DFT results

crystal; space group; system; method; result
Sc5InN6; Cmmm; -1% biaxial strain in the (100) plane; r²SCAN; atomic volume 11.5 Å3/atom
LiHg; R-3m; -; PBE; theoretical energy band gap 0.00 eV